DFT results

- Cu4MgP2, thin film exposing the (001) face, about 9 Å thick (on the ordered crystal's own axes), with Ca for the outermost Mg: HISS electron work function 4.50 eV
- GaRhZr(10-10) surface [No. 189], 18.7 Å film: DFT-r2SCAN electron work function 4.02 eV
- PdNbGe [No. 189], neutral Ge-on-Pd antisite, 27-atom cell, from the pure elements: DFT-PBEsol energy of formation 1.40 eV
- HgFeO(100) surface [No. 12], 4.3 Å film: MGGAC magnetic moment per atom 1.33 μB/atom